Cu₃NiTe₄ [P4̄3m]; SevenNet-l3i5 (machine-learned potential); single-crystal elastic constant C11: 44.40 GPa; single-crystal elastic constant C12: 32.81 GPa; single-crystal elastic constant C44: -0.76 GPa
D022 TaAl₃ [I4/mmm]; EAM (force field); single-crystal elastic constant C11: 116.1 GPa; single-crystal elastic constant C12: 156.6 GPa; single-crystal elastic constant C13: 92.47 GPa; single-crystal elastic constant C33: 110.4 GPa; single-crystal elastic constant C44: 33.24 GPa